First-principles data

Q: What does LAK give for NbSiC2 (P3m1)?
A: The DOS within ~0.2 eV of E$_{F}$ is 0.312 states/eV per atom.

Task: estimate the PW91 result for an atomically thin sheet of MoTe$_{2}$ (+1.5% uniaxial strain in its plane, at right angles to a shortest lattice vector).
Answer: DOS within ~0.2 eV of E$_{F}$ 0.247 states/eV per atom

Task: estimate the vdW-DF-cx result for trigonal SiC (P3m1).
Answer: DOS within ~0.2 eV of E$_{F}$ 0.168 states/eV per atom

Q: What does DFT (PBE) give for tetragonal CoIrAl$_{2}$ (P4/mmm)?
A: The DOS within ~0.2 eV of E$_{F}$ is 0.280 states/eV per atom, the avg. Fermi velocity v$_{F}$ is 4.485 10⁵ m/s, the DOS spin polarization near E$_{F}$ is 33.11 % and the largest atomic spin magnetic moment is 0.369 μB.

Q: What does r2SCAN meta-GGA give for orthorhombic Ta$_{2}$MoTiSi$_{4}$ (Pmm2)?
A: The DOS within ~0.2 eV of E$_{F}$ is 0.405 states/eV per atom.

Task: estimate the optB86b-vdW result for TcO2 (I41/amd).
Answer: DOS within ~0.2 eV of E$_{F}$ 0.834 states/eV per atom and E − E(P21/c) 326.8 meV atom⁻¹

Q: What does DFT-LDA give for L12 TiPt$_{3}$ (Pm-3m) (on the lattice of VPt3)?
A: The DOS within ~0.2 eV of E$_{F}$ is 0.431 states/eV per atom, the avg. Fermi velocity v$_{F}$ is 2.667 10⁵ m/s, the modulus of rigidity (Hill average) is 142.4 GPa, the aggregate Young's modulus Y (VRH) is 371.8 GPa, the C$_{11}$ is 453.2 GPa and the C$_{12}$ is 252.0 GPa.

Q: What does PW91 give for tetragonal Ba$_{2}$PbSnO$_{6}$ (P4/mmm) (remark: doubtful)?
A: The DOS within ~0.2 eV of E$_{F}$ is 0.116 states/eV per atom.